At the PET-OMat-S (machine-learned potential) level, neutral v_Sb in Sc10Ga3Sb3 [P-62m, no. 189] (pure-element reservoirs, 32-atom supercell) shows a formation enthalpy of 3.5 eV.
At the MACE-MPA-0 (machine-learned potential) level, a neutral O vacancy in Y3AlO [Pm-3m] (40-atom cell, from the pure elements) shows a formation enthalpy of 6.7 eV.
According to PBEsol, neutral v_In (site 4 of 5) in In5AlN5As [P3m1, no. 156] (pure-element reservoirs, 36-atom supercell) (remark: doubtful: a label or description may not fit the structure that was computed) has a formation enthalpy of -0.7 eV.
According to PET-OMAD-S (machine-learned potential), neutral v_Cu in Ti2Pt2Cu2InAl [P-4m2, no. 115] (pure-element reservoirs, 32-atom supercell) has a formation enthalpy of 0.1 eV.